The reaction O-H* + HfCpCl3 → O-HfCl3* + CpH (HfCpCl3 = trichloro(cyclopentadienyl)hafnium) at a full inhibitor layer of (dimethylamino)trimethylsilane (bound by SiMe3(NMe2) + H* → SiC3H9* + C2H7N; 2.8 per nm²), less one molecule per cell, on a-SiO2 with a surface OH coverage of 4.1 per nm² (1.45 nm² surface unit cell) was studied in r2SCAN+rVV10 (remark: one patch of a glass that a learned potential made; the slab has a lower form), where its reacting H-C distance at the transition state equals 1.43 Å, its reacting Hf-O distance at the transition state equals 2.13 Å, its reacting O-H distance at the transition state equals 1.23 Å, its reacting Hf-C distance at the transition state (shortest of 5) equals 2.51 Å and its reacting Hf-C distance at the transition state (longest of 5) equals 3.70 Å.